DFT results

MoI₃ (P6₃/mcm), T/K = 600 | r2SCAN+U+rVV10 | lattice thermal conductivity within one 100 nm grain (a): 0.24 W/(m K) | lattice thermal conductivity within one 100 nm grain (b): 0.24 W/(m K) | lattice thermal conductivity within one 100 nm grain (c): 2.4 W/(m K)